First-principles data

* Pt2CoAl3 in P4/mmm, tetragonal, ε_[110] = +1.5%, uniaxial: LDA calculated energy gap 0.00 eV
* NbFeNiSi2 in I-4m2, tetragonal, at the lattice parameters of ZrFeNiSi2: HSE06 calculated energy gap 0.00 eV
* Rh2PdSn in I4/mmm: OFR2 calculated energy gap 0.00 eV
* AuCd5 in P-62m, hexagonal, at the lattice parameters of AuAg5: HSE06 calculated energy gap 0.00 eV